compound, symmetry, system, method, result
beryllium phosphide (BeP₂), "P2₁/c, #14", +1% (010) biaxial strain, HSE06, maximum first-shell Be–neighbour separation r_max 2.233 Å; out-of-plane strain ε⊥ for the (010) orientation -0.416 %
Hg₃BeSeTe₃, "Amm2, #38", under an applied pressure of 3 GPa, r2SCAN, maximum first-shell Be–neighbour separation r_max 2.510 Å; relative volume change -5.535 %
Be₃Cd₅S₇Te, "Cm, #8", uniaxial strain ε = -1% along [010], HSE06, maximum first-shell Be–neighbour separation r_max 2.392 Å; ⟨ε⊥⟩ 0.280 %
BeLi₂SiTe₄, "P1, #1", +3% (001) biaxial strain, PBEsol, maximum first-shell Be–neighbour separation r_max 2.452 Å; out-of-plane strain ε⊥ for the (001) orientation -2.487 %